First-principles data

The band of the O-H stretch of weakly hydrogen-bonded OH bonded to two Hf (one mode per cell) at the reacting site before the step O-H* + O-HfCl3* → (O)2HfCl2* + HCl (earlier: HfCl4 binds at O-H and loses Cl as HCl; one surface proton had also moved) on hydroxylated (001) face of monoclinic-phase HfO2 with bridge-bonded OH at an areal density of 7.6 nm⁻² (1.1 nm² cell) was studied in DFT-PBEsol (remark: not checked against measurements), where its out-of-plane IR intensity per cell equals 48 km/mol. Within PBEsol ΔSCF on HSE06 geometries, an O atom (bonded to 2 Si at 1.62 to 1.63 Å with an angle of 139°; 3.2 Å from the defect's centre; 3.5 Å into the amorphous SiO2 from the other interface) at interstitial C (charge -1; spin moment 1 μB; 4.5 Å into the amorphous SiO2 from the interface) in a stack of SiO2 on 4H-SiC(11-20) (remark: atoms' shifts narrowly missed their lab check; one small model of the interface) is found to have an initial-state (IS) core-level shift ΔEIS of O 1s, with the mean binding energy inside the defect-free amorphous SiO2 taken as zero of -0.08 eV and a total minus initial-state O 1s BE shift, both measured from the mean line inside the amorphous SiO2 with the defect absent of -0.15 eV. Al solute at the CSL-matched Mo(110)‖Ti(0001) interface (one solute atom per 1.05 nm², matched at 15:14 surface cells, rotated by 0.4°, Ti strained by 1.4% and -0.6%) was studied in DFT-PBEsol (remark: not checked against measurements; an idealized interface, with no sites tried inside the Ti; the partner has distorted; a lower, rearranged form isn't counted; may depend strongly on the coverage), where its min E_seg vs. substitutional solute in bulk Mo (E_seg < 0: segregation favored) equals -0.76 eV. The band of the bend of OH bonded to Ru and Si (one mode per cell) at the reacting site after the step O-Ru(C5H5)* + HCOOH → O-Ru(O2CH)* + CpH (earlier: RuCp2 binds at O-H and loses Cp as CpH) on α-cristobalite SiO2(101) with 4.9 single silanols per nm² (1.6 nm² cell) was studied in r²SCAN+rVV10 (remark: such values missed their lab check in r2SCAN+rVV10; the product may have lower forms), where its harmonic normal-mode frequency equals 1040 cm⁻¹.